a-SiO$_{2}$-La$_{2}$O$_{3}$-ZnO (22 mol% La$_{2}$O$_{3}$ and 7.3 mol% ZnO, balance SiO$_{2}$) | r2SCAN+rVV10 (remark: a learned potential made the glass) | mass density: 4.227 g/cm³ | elastic modulus: 75.4 GPa | average cation coordination number: 5.16 | average bond distance: 2.091 Å | E$_{form}$: -3.24 eV/atom
a-SiO$_{2}$-Al$_{2}$O$_{3}$ (28.2 mol% Al$_{2}$O$_{3}$, balance SiO$_{2}$) | r2SCAN+rVV10 (remark: a learned potential made the glass) | mass density: 2.533 g/cm³ | elastic modulus: 86.5 GPa | average cation coordination number: 4.12 | average bond distance: 1.696 Å | E$_{form}$: -3.02 eV/atom
a-S$_{43}$Sb$_{34}$Se$_{23}$ | r2SCAN+rVV10 (remark: a learned potential made the glass) | mass density: 4.285 g/cm³ | elastic modulus: 19.4 GPa | average bond distance: 2.512 Å | E$_{form}$: -0.140 eV/atom
a-Ge$_{33}$Se$_{53}$Te$_{14}$ | r2SCAN+rVV10 (remark: a learned potential made the glass) | mass density: 4.499 g/cm³ | elastic modulus: 17.7 GPa | average CN: 2.65 | average bond distance: 2.434 Å | E$_{form}$: -0.152 eV/atom
a-Zn$_{0.5}$In$_{0.38}$Sn$_{0.12}$O$_{1.31}$ | r2SCAN+rVV10 (remark: a learned potential made the glass) | mass density: 6.244 g/cm³ | elastic modulus: 107 GPa | average cation coordination number: 4.94 | average bond distance: 2.070 Å | E$_{form}$: -1.67 eV/atom
Co$_{25}$Fe$_{35}$Hf$_{20}$Zr$_{20}$ metallic glass | r2SCAN meta-GGA (remark: a learned potential made the glass) | mass density: 9.399 g/cm³ | average CN: 12.4 | average bond distance: 2.811 Å | E$_{form}$: -0.0225 eV/atom
a-Nb$_{2}$O$_{5}$-TiO$_{2}$ (37 mol% Nb$_{2}$O$_{5}$, balance TiO$_{2}$) | r2SCAN+rVV10 (remark: a learned potential made the glass) | mass density: 4.220 g/cm³ | elastic modulus: 92.8 GPa | average cation coordination number: 5.64 | average bond distance: 1.952 Å | E$_{form}$: -3.03 eV/atom
amorphous Ge31As27Se29.4Te12.6 | a learned potential | mass density: 4.691 g/cm³ | number density of atoms: 34.44 atoms/nm³ | mean coordination number (MCN): 2.926
a-Ge$_{40}$S$_{4.7}$Se$_{38.3}$Si$_{17}$ | a learned potential | mass density: 4.026 g/cm³ | number density of atoms: 36.98 atoms/nm³ | mean coordination number (MCN): 3.133
B$_{5}$Co$_{83}$Hf$_{12}$ metallic glass | r2SCAN meta-GGA (remark: a learned potential made the glass) | mass density: 9.943 g/cm³ | average CN: 12.2 | average bond distance: 2.554 Å | E$_{form}$: 0.00131 eV/atom
B$_{6}$Co$_{75}$P$_{19}$ metallic glass | r2SCAN meta-GGA (remark: a learned potential made the glass) | mass density: 7.955 g/cm³ | average CN: 11.6 | average bond distance: 2.442 Å | E$_{form}$: -0.110 eV/atom
amorphous Ti40Zn27Ge18Ta15 oxide | r2SCAN+rVV10 (remark: a learned potential made the glass) | mass density: 5.173 g/cm³ | elastic modulus: 98.9 GPa | average cation coordination number: 5.11 | average bond distance: 1.934 Å | E$_{form}$: -2.62 eV/atom
a-As$_{18}$Sb$_{22}$Se$_{60}$ | r2SCAN+rVV10 (remark: a learned potential made the glass) | mass density: 4.895 g/cm³ | elastic modulus: 16.8 GPa | average CN: 2.49 | average bond distance: 2.550 Å | E$_{form}$: -0.118 eV/atom
a-SiO$_{2}$-MgO-Y$_{2}$O$_{3}$ (34.6 mol% MgO and 4.7 mol% Y$_{2}$O$_{3}$, balance SiO$_{2}$) | r2SCAN+rVV10 (remark: a learned potential made the glass) | mass density: 2.896 g/cm³ | elastic modulus: 87.4 GPa | average cation coordination number: 4.45 | average bond distance: 1.848 Å | E$_{form}$: -3.06 eV/atom
amorphous In35Sn35Al30 oxide | r2SCAN+rVV10 (remark: a learned potential made the glass) | mass density: 5.917 g/cm³ | elastic modulus: 127 GPa | average cation coordination number: 5.45 | average bond distance: 2.037 Å | E$_{form}$: -2.17 eV/atom
a-Zn$_{0.7}$In$_{0.3}$O$_{1.15}$ | r2SCAN+rVV10 (remark: a learned potential made the glass) | mass density: 6.028 g/cm³ | elastic modulus: 93.5 GPa | average cation coordination number: 4.54 | average bond distance: 2.047 Å | E$_{form}$: -1.60 eV/atom